Compound, Case, Theory, Remark, Result
reaction Ir(acac)(CO)2* → Ir(acac)(CO)* + CO* on Ir(211) precovered with 1.6 acac per nm², "1.82 nm² cell, acac: acetylacetonate", harmonic transition-state theory on rev-vdW-DF2, "this method missed its lab check on clean surfaces' barriers; the layer rearranges into a higher form than its reference, and a lower one may exist; the layer has a lower arrangement that the search missed; the search may have missed a lower arrangement of the layer; may be too fast, as any rise to the separated fragments isn't counted", log10 of the forward rate constant in s⁻¹ (200 °C) 12.8; log10 of the forward rate constant in s⁻¹ (300 °C) 12.8; log10 of the forward rate constant in s⁻¹ (400 °C) 12.8
splitting of chemisorbed HCO into adsorbed CO and a hydrogen adatom on Al-terminated NiAl(100), -, harmonic transition-state theory on r²SCAN+rVV10//rev-vdW-DF2, the same calculation in rev-vdW-DF2 missed its lab check on barriers, "log10 of the forward rate constant in s⁻¹ (200 °C) -4.9; log10 of the forward rate constant in s⁻¹ (300 °C) -1.7; log10 of the forward rate constant in s⁻¹ (400 °C) 0.6; log10 of the backward rate constant in s⁻¹ (300 °C, per site at unit coverages) 1.4"
reaction RuO(dmpd)* → RuO* + dmpd* on Ru(0001), "dmpd: 2,4-dimethylpentadienyl", harmonic transition-state theory on RPBE//rev-vdW-DF2, "close to its periodic image, so may depend on the cell's size; the barrier may be far too high, as the path may not begin at the reactant's lowest pose; the saddle is mainly another motion than the bond's breaking", "log10 of the forward rate constant in s⁻¹ (200 °C) 2.3; log10 of the forward rate constant in s⁻¹ (300 °C) 4.1; log10 of the forward rate constant in s⁻¹ (400 °C) 5.4; log10 of the backward rate constant in s⁻¹ (300 °C, per site at unit coverages) 0.7"
SiCl2N(CH3)2* dissociation to SiClN(CH3)2* and Cl* on NiSi(010) with mixed Ni/Si termination (indexed with b < a < c), -, harmonic transition-state theory on rev-vdW-DF2, "this method missed its lab check on barriers; the barrier may be too low, as DFT didn't follow the whole path", "log10 of the forward rate constant in s⁻¹ (200 °C) 10.2; log10 of the forward rate constant in s⁻¹ (300 °C) 10.6; log10 of the forward rate constant in s⁻¹ (400 °C) 10.9; log10 of the backward rate constant in s⁻¹ (300 °C, per site at unit coverages) 3.2"
reaction SiH3Cl* → SiH2Cl* + H* on Si-terminated tetragonal MoSi2(112) precovered with 1.8 C6H6 per nm², in-plane cell area 1.65 nm², harmonic transition-state theory on r²SCAN+rVV10//rev-vdW-DF2, the same calculation in rev-vdW-DF2 missed its lab check on clean surfaces' barriers; DFT didn't follow the whole path, "log10 of the forward rate constant in s⁻¹ (200 °C) 8.1; log10 of the forward rate constant in s⁻¹ (300 °C) 8.7; log10 of the forward rate constant in s⁻¹ (400 °C) 9.1; log10 of the reaction probability per collision from the gas (300 °C, if the layer doesn't block it) -2.8"
elementary step MoOCl4* → MoCl4* + O* on CH3-covered Mo(321) with 7.2 preadsorbed CH3 per nm², in-plane cell area 1.11 nm², harmonic transition-state theory on rev-vdW-DF2, "this method missed its lab check on clean surfaces' barriers; the layer rearranges into a higher form than its reference, and a lower one may exist; the barrier may be too high, as the path starts above the reactants' lowest state; the search may have missed a lower arrangement of the layer; may be too fast, as any rise to the separated fragments isn't counted", log10 of the forward rate constant in s⁻¹ (200 °C) -1.9; log10 of the forward rate constant in s⁻¹ (300 °C) 0.8; log10 of the forward rate constant in s⁻¹ (400 °C) 2.8
Rh(CH2CHCH)(CO)2(a) → Rh(CO)2(a) + CH2CHCH(a) on the rhodium (100) surface, -, harmonic transition-state theory on RPBE//rev-vdW-DF2, -, "log10 of the forward rate constant in s⁻¹ (200 °C) 11.2; log10 of the forward rate constant in s⁻¹ (300 °C) 11.5; log10 of the forward rate constant in s⁻¹ (400 °C) 11.8; log10 of the backward rate constant in s⁻¹ (300 °C, per site at unit coverages) 8.7"
reaction Si3H8* → SiH3SiH2* + SiH3* on Si-terminated IrSi(011) (axes b < a < c) precovered with 7.6 Si per nm², in-plane cell area 1.57 nm², harmonic transition-state theory on RPBE//rev-vdW-DF2, "the reactant is unbound in this method, so this means little", log10 of the forward rate constant in s⁻¹ (200 °C) 4.9; log10 of the forward rate constant in s⁻¹ (300 °C) 6.1; log10 of the forward rate constant in s⁻¹ (400 °C) 7.0
elementary step CH2CH* → CH2* + CH* on CoSi2(110) with mixed Co/Si termination, -, harmonic transition-state theory on optB88-vdW//rev-vdW-DF2, the same calculation in rev-vdW-DF2 missed its lab check on barriers, "log10 of the forward rate constant in s⁻¹ (200 °C) 1.3; log10 of the forward rate constant in s⁻¹ (300 °C) 3.3; log10 of the forward rate constant in s⁻¹ (400 °C) 4.7; log10 of the backward rate constant in s⁻¹ (300 °C, per site at unit coverages) 2.5"
the reaction CH3NCH2CH(CH3)O* → CH3CHCH2NCH3* + O* on Al/Cu-terminated θ-CuAl2(101), -, harmonic transition-state theory on RPBE//rev-vdW-DF2, -, log10 of the forward rate constant in s⁻¹ (200 °C) 2.1; log10 of the forward rate constant in s⁻¹ (300 °C) 4.1; log10 of the forward rate constant in s⁻¹ (400 °C) 5.5
SiH3Br* → SiH3* + Br* on the Si/Ti-terminated C54-TiSi2(131) surface (lattice parameters a < b < c), -, harmonic transition-state theory on rev-vdW-DF2, this method missed its lab check on barriers; the saddle has no imaginary mode on a rigid slab; it probably has a faster way to split; the saddle is mainly another motion than the bond's breaking, "log10 of the forward rate constant in s⁻¹ (200 °C) 8.1; log10 of the forward rate constant in s⁻¹ (300 °C) 8.9; log10 of the forward rate constant in s⁻¹ (400 °C) 9.5; log10 of the backward rate constant in s⁻¹ (300 °C, per site at unit coverages) -0.8; log10 of the reaction probability per collision from the gas (300 °C) 0.0"
the reaction SiH2I2* → SiHI2* + H* on Ni-terminated δ-Ni2Si(100) (axes b < a < c) precovered with 5.7 I per nm², 1.05 nm² cell, harmonic transition-state theory on rev-vdW-DF2, this method missed its lab check on clean surfaces' barriers; an adsorbed state may be short-lived, log10 of the forward rate constant in s⁻¹ (200 °C) 11.1; log10 of the forward rate constant in s⁻¹ (300 °C) 11.4; log10 of the forward rate constant in s⁻¹ (400 °C) 11.7
the reaction SiHCl3* → SiCl3* + H* on Ru/Si-terminated CsCl-type RuSi(110) precovered with 12.3 O per nm², 0.97 nm² cell, harmonic transition-state theory on r²SCAN+rVV10//rev-vdW-DF2, "the same calculation in rev-vdW-DF2 missed its lab check on clean surfaces' barriers; the surface itself rearranges; the layer rearranges into a lower form than its reference; the layer has a lower arrangement that the search missed; the barrier may be too high, as the path starts above the reactants' lowest state; counts from the reactant's rearranged layer; the top may be too high, as its layer is in a higher form than the reactant's; the search may have missed a lower arrangement of the layer; may include a further rebuilding of the surface; may be too fast, as any rise to the separated fragments isn't counted", log10 of the forward rate constant in s⁻¹ (200 °C) -3.5; log10 of the forward rate constant in s⁻¹ (300 °C) -0.7; log10 of the forward rate constant in s⁻¹ (400 °C) 1.2
reaction CHCHCHCHC* → CHCHCHC* + CH* on Al/Cu-terminated η2-CuAl(001) (axes b < c < a), -, harmonic transition-state theory on RPBE//rev-vdW-DF2, -, "log10 of the forward rate constant in s⁻¹ (200 °C) -3.9; log10 of the forward rate constant in s⁻¹ (300 °C) -1.0; log10 of the forward rate constant in s⁻¹ (400 °C) 1.1; log10 of the backward rate constant in s⁻¹ (300 °C, per site at unit coverages) 3.0"
elementary step CH2CC* → CHCC* + H* at the Hf/N-terminated (100) surface of HfN, -, harmonic transition-state theory on rev-vdW-DF2, this method missed its lab check on barriers, "log10 of the forward rate constant in s⁻¹ (200 °C) 0.8; log10 of the forward rate constant in s⁻¹ (300 °C) 3.0; log10 of the forward rate constant in s⁻¹ (400 °C) 4.5; log10 of the backward rate constant in s⁻¹ (300 °C, per site at unit coverages) 5.4"
Mo(NH3)P(PF3)2* dissociation to MoP(PF3)2* + NH3* on β-Mo2N(001) (Mo/N termination), -, harmonic transition-state theory on RPBE//rev-vdW-DF2, -, log10 of the forward rate constant in s⁻¹ (200 °C) 1.4; log10 of the forward rate constant in s⁻¹ (300 °C) 3.5; log10 of the forward rate constant in s⁻¹ (400 °C) 4.9